Computed values

tungsten semicarbide (space group P-31m), vacancy-mediated indium diffusion, substituting for W, as a complex with a vacant W site / optB86b-vdW on r2SCAN geometries (remark: the same calculation in r2SCAN missed its lab check) / Q at fixed vacancy concentration 2.71 eV
AlIr (space group Pm-3m), vacancy-mediated cobalt diffusion, substituting for Ir, as a complex with a vacant Ir site / PBEsol on r2SCAN geometries (remark: the same calculation in r2SCAN missed its lab check; may not be converged with the cell's size; an upper bound) / Q at fixed vacancy concentration 4.70 eV
NbAl3 (space group I4/mmm), Sc migration by the vacancy mechanism, on Al's site, paired with a vacancy of Al / r²SCAN (remark: this method missed its lab check) / Q at fixed vacancy concentration 1.33 eV
dinickel silicide (space group Pnma), vacancy-mediated aluminum diffusion, Ni-substitutional, in a pair with V_Ni, axes chosen so that c > a > b / r²SCAN (remark: this method missed its lab check) / Q at fixed vacancy concentration 1.19 eV
zirconium mononitride (space group Fm-3m), vacancy-mediated antimony diffusion, substituting for N, as a complex with a vacant N site / PBEsol on r2SCAN geometries (remark: the same calculation in r2SCAN missed its lab check) / Q at fixed vacancy concentration 3.03 eV
ScAl (space group Pm-3m), W migration by the vacancy mechanism, on Al's site, paired with a vacancy of Al / RPBE on r2SCAN geometries (remark: the same calculation in r2SCAN missed its lab check; the whole cell distorts, so it may depend on the cell's size; an upper bound) / Q at fixed vacancy concentration 2.76 eV
niobium disilicide (space group P6222), vacancy-mediated rhenium diffusion, substituting for Nb, as a complex with a vacant Nb site / RPBE on r2SCAN geometries (remark: the same calculation in r2SCAN missed its lab check) / Q at fixed vacancy concentration 4.67 eV
vanadium mononitride (space group P-6m2), vacancy-mediated rhodium diffusion, V-site substitutional–vacancy pair, vacancy also on the V site / optB86b-vdW on r2SCAN geometries (remark: the same calculation in r2SCAN missed its lab check) / Q at fixed vacancy concentration 2.28 eV